{"formula": "TiZrCN", "sg": "P4/mmm", "case": "(110) surface, 4.5 Å film", "xc": "SevenNet-0 (machine-learned potential)", "surface energy [J m⁻²]": 1.26}
{"formula": "rhombohedral PbSiC2", "sg": "R3m", "case": "neutral lithium in an interstitial position, biaxially strained by -1% in the (0001) plane (ordered-cell indices), supercell of 28 atoms, chemical potentials of the pure elements", "xc": "PBE", "remark": "doubtful", "E_form [eV]": 0.71}
{"formula": "hexagonal iron monotelluride", "xc": "PBE", "density of electronic states g(E) within roughly 0.4 eV on either side of the Fermi level [states/eV per atom]": 0.986, "electron spin polarization in an energy window around EF [%]": -33.53, "largest single-site spin moment (m_max) [Bohr magnetons]": 1.909, "expt.": "FeTe (P4/nmm): ordered moment = 2.3 μB (for Fe, approximate)"}
{"formula": "SnO2", "sg": "P3121", "case": "(0001) surface, 12.5 Å film", "xc": "PBEsol", "EA [eV]": 5.76, "expt.": "SnO2 (phase not stated): electron affinity = 4.3 eV (conduction band minimum relative to vacuum)"}
{"formula": "Ti6CN5", "sg": "P-1", "case": "B substituting for N (site 1 of 3), 1 in 10", "xc": "PBEsol", "density of electronic states g(E) within roughly 0.4 eV on either side of the Fermi level [states/eV per atom]": 0.351}
{"formula": "rhombohedral ordered CdS0.5Se0.5", "sg": "R-3m", "xc": "PBE", "ΔHf [eV/atom]": -0.49}
{"formula": "orthorhombic WTaSi4", "sg": "Cmmm", "case": "tantalum-site titanium, 1 of 6 replaced", "xc": "r²SCAN", "density of electronic states g(E) within roughly 0.4 eV on either side of the Fermi level [states/eV per atom]": 0.240}
{"formula": "rhombohedral bismuth chromite (BiCrO3)", "sg": "R32", "xc": "HSE03", "calculated energy gap [eV]": 1.93, "expt.": "BiCrO3 (C2/c): band gap = 2.7 eV (approximate value)"}
{"formula": "monoclinic GaAlO3 (100) surface", "case": "thickness t = 11.8 Å", "xc": "PBE", "ionization energy [eV]": 7.11}
{"formula": "3R-niobium disulphide", "sg": "R3m", "case": "two-dimensional structure, 1L nanosheet", "xc": "LDA", "density of electronic states g(E) within roughly 0.2 eV on either side of the Fermi level [states/eV per atom]": 0.846}
{"formula": "CaTaFe4", "sg": "F-43m", "case": "neutral Fe-on-Ta antisite, 24-atom cell", "xc": "PBEsol", "mean radial displacement of the defect's first coordination shell (positive outward) [Å]": -0.002, "maximum displacement of a host atom from its unrelaxed position [Å]": 0.111}
{"formula": "tetragonal CuMgO2 (001) surface", "sg": "I41/amd", "case": "thickness t = 4.5 Å", "xc": "LDA", "electron work function [eV]": 5.07}
{"formula": "rhombohedral manganese monosulfide (MnS)", "sg": "R-3m", "case": "sulfur-site arsenic, 1 of 14 replaced", "xc": "PBE", "lattice parameter a [Å]": 3.644, "c-axis lattice parameter [Å]": 8.811, "mean dopant–neighbour distance over the 6 closest atoms [Å]": 2.572, "ΔV_atom/V_atom [%]": 0.042}
{"formula": "rhombohedral ordered CoGe0.25Si0.75", "sg": "R3", "case": "neutral cobalt on the germanium site, 32-atom cell, chemical potentials of the pure elements", "xc": "PBEsol", "remark": "doubtful: it includes the strain energy of another functional's geometry", "E_form [eV]": 1.36}
{"formula": "orthorhombic ordered SnS0.5Se0.5 (100) surface", "sg": "Pmn21", "case": "thickness t = 8.2 Å", "xc": "LDA", "calculated energy gap [eV]": 0.85}
{"formula": "HgNa2O2", "case": "(110) thin film, ~7 Å thick", "xc": "PBE", "lattice parameter a [Å]": 4.904, "cell parameter along the b axis [Å]": 13.51, "mean distance to the closest neighbouring atom [Å]": 2.142, "thickness between the outermost atoms [Å]": 5.090}
{"formula": "fcc nickel (001) surface", "case": "thickness t = 5.3 Å", "xc": "vdW-DF-cx", "net magnetization [μB per atom]": 0.69}
{"formula": "YScAl2N4", "sg": "Cmmm", "xc": "PBE", "ΔHf [eV/atom]": -1.19}
{"formula": "C40 molybdenum disilicide", "xc": "PBE", "remark": "doubtful: the gap is so narrow that the bands may be crossed or inverted", "calculated Eg (direct) [eV]": 0.517}
{"formula": "Co3Si", "sg": "P63/mmc", "case": "(0001) surface, 7.8 Å film", "xc": "optB88-vdW", "remark": "doubtful: it includes the strain energy of another functional's geometry", "surface energy [J m⁻²]": 2.33}
{"formula": "orthorhombic TiTa2Ge2Si4", "sg": "C222", "xc": "rSCAN", "density of electronic states g(E) within roughly 0.4 eV on either side of the Fermi level [states/eV per atom]": 0.267}
{"formula": "monoclinic GaAlIn6N8", "sg": "Cm", "xc": "PBEsol", "ρ [g cm⁻³]": 7.997, "mean distance to the closest neighbouring atom [Å]": 2.174, "lattice parameter a [Å]": 10.13, "cell parameter along the b axis [Å]": 4.557, "c-axis lattice parameter [Å]": 9.038, "conventional-cell β [degrees]": 116.7}
{"formula": "tetragonal Al2Ni", "sg": "I4/mmm", "case": "aluminum-site zinc, 1 of 18 replaced", "xc": "PBEsol", "energy of substitution [eV]": -0.12}
{"formula": "Al2InGaO6", "sg": "R3", "xc": "SevenNet-l3i5 (machine-learned potential)", "Voigt–Reuss–Hill shear modulus [GPa]": 98.51, "Hill Young's modulus EH [GPa]": 252.5, "C11 [GPa]": 367.4, "C12 [GPa]": 155.3, "C13 [GPa]": 100.6, "C33 [GPa]": 306.4}